Calculations on an O atom (bonded to 3 In; 3.63 Å from the defect) at an O vacancy (charge +2; the missing O was bonded to 3 In; nearest metals In at 2.0 Å, In at 2.5 Å, In at 3.4 Å, In at 3.5 Å and In at 3.7 Å) in amorphous In-Zn-O with In:Zn = 2:1 with HSE06 on r2SCAN geometries (remark: such values missed their lab check; a learned potential made the glass) yield a quadrupole coupling C_Q of ¹⁷O of 5.23 MHz.
With RPBE//r2SCAN+rVV10, we obtain for the etch step (*O)3SiF + HF(g) → (*O)2SiF2 + *OH (HF breaking the Si-O back bond; biaxially strained by -4%) on OH-terminated SiO₂(101) (α-cristobalite, single silanols, 4.9 OH nm⁻²) (1.50 nm² slab model) (remark: not checked against measurements) an adsorption energy before reaction (negative if bound) of -0.38 eV, a reaction energy (from the separated reactants to the product) of 0.62 eV and a reaction energy (from the separated reactants to the product, at the best site found) of -0.11 eV.
With RPBE//r2SCAN+rVV10, we obtain for the reaction O-H* + O-ZnMe* → (O)2Zn* + CH4 (later ligand exchange; following O-H* + ZnMe2 → O-ZnMe* + CH4; the grafted Zn is bonded to one O and one OH of the surface) on hydroxylated wurtzite ZnO(0001) bearing 5.6 bridging OH groups per nm² (lateral cell size 1.08 nm²) (remark: not checked against measurements; may be largely strain; the polar slab has an unscreened field) a reaction energy (to the separated products) of 0.77 eV, a reaction energy (to the adsorbed products, before desorption) of 0.87 eV and a desorption energy of the gaseous product of -0.10 eV.
With DFT (r2SCAN), we obtain for Mn diffusion in bulk hcp Ru (remark: this method missed its lab check) an energy of the substitutional Mn above the most stable state of Mn there of 0.00 eV and an energy of the pair of substitutional Mn and a vacancy on Ru sites above the most stable state of Mn there of 2.76 eV.
With DFT (r2SCAN), we obtain for K diffusing interstitially in argutite (germanium(IV) oxide) (path: the lowest for long-range travel along one line, charge +1) (remark: not checked against measurements) a migration barrier of 0.25 eV, a migration volume (positive if pressure raises the barrier) of 1.1 Å³, a slope of the migration barrier with tensile biaxial strain in the (001) plane of -22 meV/%, a slope of the migration barrier with tensile strain under uniaxial stress along [100] (minimum over orientations) of -32 meV/% and a slope of the migration barrier with tensile strain under uniaxial stress along [100] (maximum over orientations) of 20 meV/%.
Calculations on a 5-layer stack of BN in Ab Bc Ab Ca Ac stacking (sites lettered from the bottom, anions in capitals) with optB86b-vdW (remark: not checked against measurements; this method probably binds layers somewhat too strongly) yield an interlayer binding energy (per interface) of 25.49 meV/Å².
Calculations on a single In adatom on free-standing monolayer h-BN with one B monovacancy under 6% biaxial tensile strain (transition-state structure for through-plane migration across the sheet) with r2SCAN+rVV10 yield a distance from the sheet's mid-plane of 0.00 Å, a Bader charge of In of 1.61 e, a Hirshfeld moment of In of 0.00 μB, a net spin moment of 0.0 μB, a shortest In-N distance of 1.95 Å and a deformation energy of the sheet of 0.58 eV.
Calculations on the reaction Al(N(CH3)2)(EtCp)* → Al(N(CH3)2)* + (EtCp)* on Al/Ru-terminated RuAl(110) with harmonic transition-state theory on optB88-vdW//rev-vdW-DF2 (remark: the same calculation in rev-vdW-DF2 missed its lab check on barriers; the barrier may be far too high, as the top wasn't joined to the reactant; no saddle, as the path falls straight to the products) yield a log10 of the backward rate constant in s⁻¹ (300 °C, per site at unit coverages) of 8.6.
With hybrid DFT (HSE06), we obtain for vanadium (V, which isn't a vacancy) on C's site in C (space group Fd-3m) (charge 0, spin 1/2, about D2d symmetry, nucleus: C with 4 C at 1.54 to 1.56 Å, 2.96 Å from the atom with the most spin, mean of 8 alike) a principal ¹³C hyperfine value (smallest in size) of -0.62 MHz, a principal ¹³C hyperfine value (middle in size) of -0.83 MHz, a principal ¹³C hyperfine value (largest in size) of 1.73 MHz and a core-polarization part of the isotropic ¹³C hyperfine coupling of 0.12 MHz.
Calculations on Ge on Y's site next to a vacancy of Y in cubic Y2O3 (space group Ia-3) (charge -1, spin 1/2, on the Y site with 6 O at a mean 2.28 Å and the Y site with 6 O at a mean 2.28 Å, about C1 symmetry, nucleus: Y with 6 O at 2.24 to 2.33 Å, 5.05 Å from the atom with the most spin) with hybrid DFT (HSE06) (remark: this charge is never the stable one; the isotropic part lacks core polarization) yield an isotropic ⁸⁹Y hyperfine coupling a of -0.59 MHz and an axial ⁸⁹Y hyperfine coupling b (A∥ = a + 2b) of -0.28 MHz.
Calculations on a surface Zr atom (bonded to 6 O, and to O of the adsorbate; 1.1 Å below the adsorbate-free surface's top heavy atom) beside the adsorbed product of the step O-H* + Ti(OiPr)4 → O-Ti(OiPr)3* + iPrOH on hydroxylated monoclinic ZrO₂(001) surface (7.5 bridging OH/nm²) (adsorption density 0.93 nm⁻²) with r2SCAN+rVV10 (remark: the product may have lower forms) yield a shortest bond length Zr-O of 2.02 Å, a longest bond length Zr-O of 2.32 Å and a bond length Zr-O (to the adsorbate) of 2.28 Å.
Calculations on a freestanding (101)-oriented tetragonal Hf₀.₅Zr₀.₅O₂ (P42/nmc) thin film with a thickness of 6 cation layers (indexed on a 3.6 × 3.6 × 5.2 Å cell, Hf and Zr in alternate planes, with 2 H2O taken up on each face, doped with 2 La for Hf and 1 O vacancy per 45 Å² cell, dopants in the outermost cation layer at the face with the higher vacuum level before doping) with LDA on r2SCAN+rVV10 geometries (remark: not checked against measurements; includes a lasting rearrangement of the host) yield a solution energy (taking up hexagonal La2O3 and giving off monoclinic HfO2) of -0.709 eV per La.
With G0W0@ωB97X-D3(BJ)//ωB97X-D3(BJ), we obtain for gaseous TaCl2Br3 (name: tribromodichlorotantalum) (remark: not checked against measurements) a binding energy of occupied level 13 (counted from the highest, with levels of like energy grouped) of 24.6 eV, a binding energy of occupied level 14 (counted from the highest, with levels of like energy grouped) of 25.0 eV and a binding energy of occupied level 15 (counted from the highest, with levels of like energy grouped) of 25.5 eV.
Calculations on the reaction Si(OH)₃-SiH₂F + HF₂⁻ (Si-Si cleavage, aqueous, Si cluster model) (extra explicit waters: 3, etchant: 1 M, mechanism: associative) with PBE0-D3(BJ)/SMD//B3LYP-D4 (remark: this method missed its lab check) yield a Gibbs energy of the reactant complex relative to the separated reactants (25 °C) of 6.3 kJ/mol, a Gibbs energy of the first transition state relative to the separated reactants (Si-F forms, 25 °C) of 45.6 kJ/mol, a Gibbs energy of the first intermediate relative to the separated reactants (adduct, 25 °C) of 22.9 kJ/mol, a Gibbs energy of the second transition state relative to the separated reactants (Si-Si breaks, 25 °C) of 61.9 kJ/mol, a Gibbs energy of the second intermediate relative to the separated reactants (with the bond broken and a new group on the center, 25 °C) of 31.1 kJ/mol and a Gibbs energy of the third transition state relative to the separated reactants (H transfer, 25 °C) of 30.2 kJ/mol.
With r2SCAN+rVV10, we obtain for the reaction In(CH3)3(g) → In(CH3)2* + CH3* (dissociative adsorption; In(CH3)2 goes to the As atom and CH3 to the Ga atom) at two top atoms that face each other across a trough (bare Ga and bare As) on clean GaAs(110) surface (lateral cell area of 1.35 nm²) (remark: not checked against measurements) an adsorption energy before reaction (negative if bound) of -1.16 eV and a reaction energy (from the separated reactants to the product) of -1.51 eV.
Calculations on O₃ on acac-precovered Rh(211) (1.7 acac/nm²) (1.78 nm² cell, acac: acetylacetonate) with rev-vdW-DF2 (remark: an adsorbed state may be short-lived; only a state on top of the layer, and a chemisorbed one may have been missed; it may split as it lands) yield a net Bader charge on the adsorbate of -0.37 e, a work function change on adsorption of 0.70 eV and a highest harmonic wavenumber of the adsorbate of 1061 cm-1.
Calculations on the aqueous conversion of [Ru(C2H3O2)(OH)(H2O)4] (octahedral, singlet, ligand bound by 1 carboxyl O) to [Ru(C2H3O2)(OH)(H2O)3] (octahedral, singlet, ligand bound by 2 carboxyl O) (balanced by liquid water; ligand, in any protonation state: acetate) with LC-ωPBE-D3(BJ)/SMD//B3LYP-D4 with no outer waters (remark: not checked against measurements) yield a standard Gibbs energy change at 25 °C of 11.7 kJ/mol.
Calculations on tetragonal P42/nmc Hf₀.₇₅Zr₀.₂₅O₂ with Y substituting 12.5% of the cation sites and charge-compensating vacancies on 3.12% of the O sites (σ = 0, single SQS configuration, Hf₂₁Zr₇Y₄O₆₂) with DFT (LDA) (remark: not checked against measurements) yield a mean optical permittivity of 5.16.
Calculations on an O atom (bonded to 1 Ga and 2 Zn; 3.42 Å from the defect) at an O vacancy holding one H (charge -1; as H on metal; the missing O was bonded to 1 In, 1 Ga and 2 Zn; nearest metals In at 2.0 Å, Zn at 2.0 Å, Zn at 2.1 Å, Ga at 2.2 Å and Zn at 3.4 Å) in a-In–Ga–Zn–O with cation ratio In:Ga:Zn = 1:1:2 with LAK on r2SCAN geometries (remark: such values missed their lab check; a learned potential made the glass; metals trap two of the electrons, and in HSE06 such forms are almost never as stable as charge +1) yield a quadrupole coupling C_Q of ¹⁷O of 4.12 MHz.
Calculations on O migration by the interstitial mechanism in Nb2N (space group P-31m) (in the fastest direction, within the (001) plane) with r2SCAN+rVV10 + harmonic transition-state theory on rescaled r2SCAN geometries and vibrations (remark: not checked against measurements) yield a log10 of the diffusivity in m²/s (100 °C) of -30.0, a log10 of the diffusivity in m²/s (400 °C) of -19.3, a log10 of the diffusivity in m²/s (800 °C) of -14.4, an activation energy of diffusion (Arrhenius slope at 400 °C) of 1.77 eV and a log10 of the diffusion prefactor D0 in m²/s (400 °C) of -6.0.
With TASK, we obtain for interstitial H near the interface of pseudomorphic Si on Si0.75Ge0.25(001) (6.8 Å into the Si from interface 1, bonded to 2 Si at charge +1, bonded to 1 Si at charge -1) (remark: one site in one model; its depth differs with its charge; the same calculation in HSE06 missed its lab check) a transition level above valence band of Si0.75Ge0.25 (+1/-1) of 0.47 eV.
Calculations on an isolated pair of neutral Re and Ir atoms (lowest electronic state found, spin-unrestricted) with scalar-relativistic PBE0 (remark: unlike r2SCAN's) yield a net number of unpaired spins (0.8 Å apart) of 4.
With DFT (r2SCAN), we obtain for the V_Nb–N complex in tetragonal NbAl₃ (niobium trialuminide) (space group I4/mmm, tetragonal) (nitrogen with 5 Al in its first coordination shell) (remark: not checked against measurements) a binding energy of interstitial N to the vacancy (positive if they attract, without zero-point energy) of 1.35 eV and a binding energy of interstitial N to the vacancy (positive if they attract, with zero-point energy) of 1.36 eV.
With DFT (r2SCAN), we obtain for the complex formed by F incorporated on the S sublattice and O incorporated on the S sublattice (F_{S}–O_{S}) in 2H-moly disulfide (space group P6₃/mmc, hexagonal) (2H polytype, at the measured lattice, charge 0, Cs symmetry, local vibrational mode: the 3rd highest of 4) a harmonic wavenumber of 505 cm-1.
Calculations on the complex formed by La incorporated on the Zr sublattice and a H interstitial defect (La_{Zr}–Hᵢ) in zircon-type ZrSiO₄ (charge -1, spin 1/2, about C1 symmetry, nucleus: Si with 4 O at 1.59 to 1.68 Å, 3.94 Å from the atom with the most spin) with PBEsol on HSE06 geometries (remark: this charge is never the stable one; the isotropic part lacks core polarization) yield an isotropic ²⁹Si hyperfine coupling a of -5.08 MHz and an axial ²⁹Si hyperfine coupling b (A∥ = a + 2b) of -0.30 MHz.
Calculations on an O atom (neighbours Ga at 1.88 Å (which has 4 O), Ga at 1.91 Å (4 O), Zn at 2.06 Å (4 O), Zn at 2.40 Å (4 O); 2.29 Å from the defect) at an O vacancy (charge 0; the missing O was bonded to 1 In, 1 Ga and 1 Zn; nearest metals Zn at 2.2 Å, In at 2.2 Å, Ga at 2.6 Å, Zn at 3.2 Å and Zn at 3.3 Å) in amorphous InGaZnO4 of low density (5.53 g/cm³) (1 eV broadening, energy scale calibrated to ZnO's measured peak) with r2SCAN with half a core hole (remark: not checked against measurements; a learned potential made the glass; it may ionize in a larger cell) yield a peak cross-section of the O K-edge absorption (1st of 2 peaks) of 1.64 Mb and a peak cross-section of the O K-edge absorption (2nd of 2 peaks) of 0.44 Mb.
With RPBE//r2SCAN+rVV10, we obtain for the reaction O-H* + AlMe2Cl → O-AlMeCl* + CH4 (first ligand exchange) on a-HfO₂ surface with an areal OH density of 6.7 × 10¹⁴ cm⁻² (lateral cell size 1.19 nm²) (remark: not checked against measurements; one patch of a glass that a learned potential made) a reaction energy (from the separated reactants to the separated products, at the best site found) of -2.57 eV.
Calculations on wurtzite GaN with Gd on 33.3% of the cation sites ((0001) film at -3% biaxial strain, one quasi-random Ga32Gd16N48 cell, uniform polarization reversal through the layered hexagonal structure) with DFT (LDA) (remark: not checked against measurements) yield a switching barrier of 430.7 meV per formula unit and an energy of the reversed state relative to the start, with the dopants left in place of 4.7 meV per formula unit.
Calculations on an O atom (bonded to 3 In; 3.62 Å from the defect) at interstitial H (charge +1; as a hydroxyl; nearest metals In at 2.5 Å, In at 2.6 Å, In at 2.6 Å, In at 3.0 Å and In at 3.4 Å) in amorphous form of In₂O₃ with DFT (r2SCAN) (remark: not checked against measurements; a learned potential made the glass; without the cell's charged background, about 0.2 eV higher per unit of positive charge; with the core hole its sign may differ) yield an initial-state O 1s binding-energy shift (relative to its element's mean in the defect-free film) of -0.53 eV and an initial-state O 1s binding-energy shift (relative to the same atom without the defect) of 0.19 eV.
With HSE06 on r2SCAN geometries, we obtain for an O atom (bonded to 2 In and 1 Ga at 1.82 to 2.14 Å) in amorphous In-Ga-Zn oxide (In:Ga:Zn = 3:2:1) (defect-free, quenched sample 3) (remark: such values missed their lab check; a learned potential made the glass) a quadrupole coupling C_Q of ¹⁷O of -4.26 MHz.
Calculations on Ga diffusing interstitially in tetragonal Ti₂N (dititanium nitride) (space group P4₂/mnm, tetragonal) with DFT (r2SCAN) yield a magnetic moment of Ga (at the transition state) of 0 μB, a relaxation volume (at the transition state) of 13.5 Å³, a shortest Ga-Ti distance (at the transition state) of 2.24 Å and a shortest Ga-N distance (at the transition state) of 2.54 Å.
With DFT (r2SCAN), we obtain for an O atom (bonded to 2 Ga and 1 Zn at 1.86 to 1.95 Å) in amorphous In-Ga-Zn oxide (In:Ga:Zn = 2:1:3) (defect-free, quenched sample 7) (remark: such values missed their lab check; a learned potential made the glass) a quadrupole coupling C_Q of ¹⁷O of 3.66 MHz and a field-gradient asymmetry η of 0.66.